DFT results

RuAl (space group Pm-3m, No. 221), Mo_{Al} center | PBEsol (remark: not checked against measurements) | relative formation energy of Mo (most stable site = 0) under extreme Ru-rich conditions, at which a native defect forms at no energy cost 0.00 eV | relative formation energy of Mo (most stable site = 0) under extreme Al-rich conditions, at which a native defect forms at no energy cost 0.00 eV | formation energy relative to the most stable Mo site, at the midpoint of the chemical potential range 0.00 eV
TiSi2 (space group Fddd, No. 70), Mo_{Ti} center, axes labelled so that c > b > a | r²SCAN (remark: not checked against measurements) | relative formation energy of Mo (most stable site = 0) under extreme Ti-rich conditions, at which a native defect forms at no energy cost 0.00 eV | relative formation energy of Mo (most stable site = 0) under extreme Si-rich conditions, at which a native defect forms at no energy cost 0.00 eV | formation energy relative to the most stable Mo site, at the midpoint of the chemical potential range 0.00 eV